{"formula": "1L-WSe2 with an a-La0.9Ti0.1O1.55 overlayer", "xc": "r2SCAN", "remark": "a learned potential made the glass; this method failed its lab check", "insulator density [g/cm³]": 6.003, "insulator's optical permittivity": 4.311}
{"formula": "amorphous Ge0.9La0.1O1.42N0.35 on GaN", "xc": "r2SCAN", "remark": "a learned potential made the glass", "insulator density [g/cm³]": 4.255, "insulator's optical permittivity": 3.203}
{"formula": "4H-SiC with an a-Sc0.6Nd0.4O1.5 overlayer", "xc": "r2SCAN", "remark": "a learned potential made the glass", "insulator density [g/cm³]": 4.938, "insulator's optical permittivity": 4.030}
{"formula": "GaN with an a-Zr0.6Al0.4O1.31N0.33 overlayer", "xc": "r2SCAN", "remark": "a learned potential made the glass", "insulator density [g/cm³]": 4.413, "insulator's optical permittivity": 4.177}
{"formula": "SiGe3 with an a-Ga2O3 overlayer", "xc": "r2SCAN", "remark": "a learned potential made the glass; this method failed its lab check", "insulator density [g/cm³]": 4.987, "insulator's optical permittivity": 3.396}
{"formula": "GaN with an a-La0.7P0.3O1.8 overlayer", "xc": "r2SCAN", "remark": "a learned potential made the glass", "insulator density [g/cm³]": 5.143, "insulator's optical permittivity": 3.423}
{"formula": "amorphous Zr0.7Sr0.3O1.24N0.31 on GaN", "xc": "r2SCAN", "remark": "a learned potential made the glass", "insulator density [g/cm³]": 4.876, "insulator's optical permittivity": 4.423}
{"formula": "4H-SiC with an a-Pr0.6Sc0.4O1.5 overlayer", "xc": "r2SCAN", "remark": "a learned potential made the glass", "insulator density [g/cm³]": 5.393, "insulator's optical permittivity": 4.099}